Within rMS-RPBEl, a neutral hafnium self-interstitial (Hf(i)) in ordered Hf0.8Zr0.2S1.8Se0.2 [P3m1] (pure-element reservoirs, 60-atom supercell) (remark: doubtful: it includes the strain energy of another functional's geometry) is found to have a formation energy of -0.83 eV.

A neutral lanthanum vacancy defect (VLa) in Ni4La2P3 [I-4m2] (pure-element reservoirs, 36-atom supercell) was studied in GGA-PBEsol, where its formation energy equals 4.80 eV.